Simulation summary

EV93 run on 2H-GaP, +4.5% shear strain between [1-100] and [0001] finished: hole effective mass (harmonic mean over directions) = 0.317 mₑ [experiment: unstrained GaP (F-43m): hole mass 0.5 m_e (mean value)]
PBEsol run on Ta3Nb2Rh [P4/mmm, tetragonal], +1.5% biaxial strain in the (001) plane, other dimensions held finished: density of electronic states g(E) within roughly 0.2 eV on either side of the Fermi level = 0.841 states/eV per atom, energy relative to the unstrained structure = 10.44 meV/atom, mean in-plane stress (negative in compression) = 6.851 GPa
r2SCAN run on Al6AsP5 [Cm, monoclinic], +2% uniaxial strain along [001], other dimensions held finished: mean NN distance = 2.387 Å, min. As–1NN distance = 2.444 Å, first-shell As bond distance (max.) = 2.464 Å
PET-OMat-S (machine-learned potential) run on La3LuCu4Sn2 [Amm2, orthorhombic] finished: frequency of the lowest Γ-point optical mode (negative values denote imaginary frequencies) = 55.06 cm-1